Simulation summary

Bi₃In₅O₁₂ (Ia-3d, no. 230) by r²SCAN -> distance between the nearest indium and oxygen atoms 2.04 Å, distance between the nearest bismuth and oxygen atoms 2.51 Å